Calculated properties

Crystal	Case	Theory	Remark	Segregation energy referenced to the solute's lowest-energy site in bulk Al (negative values favor segregation) [eV]
Mg migration along the fcc Al Σ11 (113)[11̄0] symmetric tilt GB	-	RPBE	the same calculation in r2SCAN missed its lab check	-0.13
Mg atom migration along the coincidence-matched Al(111)/TiN(111) heterointerface with Ti-terminated TiN	coincidence-site match of 13:12 surface cells, θ = 16.1°, TiN strain -1.7%, -1.7%	PBEsol	the same calculation in r2SCAN missed its lab check; an idealized interface	-0.17